crystal & space group & system & functional & remark & substitution energy [eV] \\
\hline
tetragonal TaP & I41md, no. 109 & Mo_Ta, 1 in 18 & PET-OMat-S+D3(BJ) (machine-learned potential) & - & 0.72 \\
tetragonal Ti5Te4 & I4/m, no. 87 & Hf_Ti (7-fold site), 1 in 15 & r2SCAN meta-GGA & - & 0.19 \\
orthorhombic LaTaN2O & Fmm2, no. 42 & As_N (6-fold site), 1 in 16 & DFT (PBEsol) & - & 3.85 \\
Zn2HfO4 & C2/m & Ga substituting for Zn, 1 in 10 & SevenNet-0 (machine-learned potential) & - & 0.11 \\
monoclinic Y2Ir3Si5 & C2/c, no. 15 & Zn_Si (site 3 of 3), 1 in 20 & r2SCAN meta-GGA & - & 0.96 \\
hexagonal HfRh3Ge2 & P63/mmc, no. 194 & Ta_Hf, 1 in 6 & PET-OMat-S (machine-learned potential) & - & 1.44 \\
trigonal Ge5Si & P31m, no. 157 & P_Si, 1 in 6 & DFT (PBEsol) & doubtful & 0.22 \\
tetragonal CeIrGe3 & I4mm, no. 107 & Si_Ge (4-fold site), 1 in 15 & DFT-LDA & doubtful: it includes the strain energy of another functional's geometry & -0.33 \\
orthorhombic TlSn2Br5 & Fmmm, no. 69 & Sb_Sn, 1 in 8 & r²SCAN+rVV10 & doubtful & 1.77 \\
tetragonal Zr5Fe2Pd & I4/mcm, no. 140 & Mo_Fe, 1 in 8 & MS-B86bl & doubtful: it includes the strain energy of another functional's geometry & 0.82 \\
monoclinic LaYCo2 & C2, no. 5 & Zn_Co (site 1 of 2), 1 in 14 & r2SCAN meta-GGA & - & -0.64 \\
monoclinic Sr2Bi3 & C2/m, no. 12 & Sn_Bi (9-fold site), 1 in 15 & r2SCAN meta-GGA & - & 0.45 \\
gamma2-Mn5Al8 & - & Ag_Mn (next to 6 Al and 6 Mn), 1 in 10 & r²SCAN+rVV10 & doubtful: it includes the strain energy of another functional's geometry & 0.77 \\
tetragonal In5GaP4As2 & P-4m2, no. 115 & S_P (next to 4 In), 1 in 8 & r²SCAN+rVV10 & - & 0.14 \\
AlB2N3 & Pm & C substituting for N (site 4 of 6), 1 in 36 & PET-OMat-S (machine-learned potential) & - & 3.16 \\
auricupride (AuCu3) & - & W_Cu, 1 in 24 & r²SCAN+SOC & - & 2.40 \\
tetragonal NbVMo6 & P4/mmm, no. 123 & W_Mo (site 2 of 3), 1 in 24 & MACE-MPA-0 (machine-learned potential) & - & -0.05 \\
tetragonal ZnTa2O6 & P42/mnm, no. 136 & Zr_Ta, 1 in 8 & DFT (PBEsol) & - & 1.01 \\
thortveitite-type In2Si2O7 & - & Pb_In, 1 in 6 & r2SCAN meta-GGA & - & 2.59 \\
trigonal GeSi5C5Sn & P3, no. 143 & vanadium atom occupying a Si lattice site (site 1 of 3), 1 in 15 & DFT-LDA & doubtful: it includes the strain energy of another functional's geometry & 1.88 \\
tetragonal BeAg2SiSe4 & I-4, no. 82 & Co_Ag (site 1 of 2), 1 in 10 & BEEF-vdW & doubtful: it includes the strain energy of another functional's geometry & 1.21 \\
rhombohedral ordered In0.25Ga0.75S & R3m, no. 160 & Sn_Ga (site 1 of 3), 1 in 12 & PET-OMat-S+D3(BJ) (machine-learned potential) & - & 1.02 \\
La2CuZn4Ga3 & C222 & In substituting for Zn (site 3 of 3), 1 in 12 & r²SCAN+D3(BJ)-ATM & doubtful & -0.22 \\
monoclinic Ge9Si5 & Cm, no. 8 & Sn_Si (site 2 of 5), 1 in 15 & r²SCAN+SOC & doubtful: it includes the strain energy of another functional's geometry & 0.31 \\